With MACE-MPA-0 (machine-learned potential), we obtain for GaN5Sc2Y2 (#160) a lowest optical phonon at the zone centre (negative if imaginary) of 70.52 cm⁻¹.
With PBE, we obtain for calcite-type BO3Sc (external pressure of 1.5 GPa) a lowest optical phonon at the zone centre (negative if imaginary) of 180.7 cm⁻¹ and a mean electronic relative permittivity of 3.907.
Calculations on Pb2SSe (#12) with PET-MAD-S 1.6 (machine-learned potential) yield a lowest optical phonon at the zone centre (negative if imaginary) of 35.41 cm⁻¹.
With LDA, we obtain for AlN4Sc3 (#65) (ε_[001] = +1%, uniaxial) a lowest optical phonon at the zone centre (negative if imaginary) of 163.2 cm⁻¹.
With PBE+D3(BJ), we obtain for B4N2PAs (Imm2) a lowest optical phonon at the zone centre (negative if imaginary) of -282.3 cm⁻¹.
Calculations on a 2D slab of SSeSn2 with PBE yield a lowest optical phonon at the zone centre (negative if imaginary) of 50.38 cm⁻¹.
Calculations on Hf3Zr2Se10 (P-3m1) (+1% biaxial strain in the (0001) plane) with PBE+D3(BJ) yield a lowest optical phonon at the zone centre (negative if imaginary) of 14.15 cm⁻¹.
Calculations on InGa3Al2N6 (Cm) with MACE-MPA-0 (machine-learned potential) yield a lowest optical phonon at the zone centre (negative if imaginary) of 107.8 cm⁻¹.
Calculations on Si2TaTi (#65) with PET-OMAD-S (machine-learned potential) yield a lowest optical phonon at the zone centre (negative if imaginary) of -56.32 cm⁻¹.
Calculations on Ga2In2SeTe3 (#42) ((001) plane strained biaxially by +1.2%) with PET-OMAD-S (machine-learned potential) yield a lowest optical phonon at the zone centre (negative if imaginary) of -28.00 cm⁻¹.
Calculations on RuW (#123) with PET-MAD-S 1.6 (machine-learned potential) yield a lowest optical phonon at the zone centre (negative if imaginary) of 127.2 cm⁻¹.
Calculations on Mo2Nb2W (#166) with PET-OMAD-S (machine-learned potential) yield a lowest optical phonon at the zone centre (negative if imaginary) of 166.0 cm⁻¹.
With WC, we obtain for AlGaPSb (#156) a lowest optical phonon at the zone centre (negative if imaginary) of 49.51 cm⁻¹.
With PET-OMat-S (machine-learned potential), we obtain for CdSe2Zn (#156) a lowest optical phonon at the zone centre (negative if imaginary) of 42.47 cm⁻¹.
With MACE-MPA-0 (machine-learned potential), we obtain for O6PbSrTi2 (#107) a lowest optical phonon at the zone centre (negative if imaginary) of 39.66 cm⁻¹.
Calculations on CoFeNiPb (#216) with EAM (force field) yield a lowest optical phonon at the zone centre (negative if imaginary) of 138.1 cm⁻¹.